Crystal & Space group & Theory & Remark & Mixing enthalpy with respect to Fm$\bar{3}$m SrCl$_{2}$ and Fm$\bar{3}$m BaCl$_{2}$ [meV per atom] \\
\hline
cubic ordered Ba$_{0.75}$Sr$_{0.25}$Cl$_{2}$ & Pm$\bar{3}$m & HSE06 hybrid DFT & doubtful: it includes the strain energy of another functional's geometry & 5.346 \\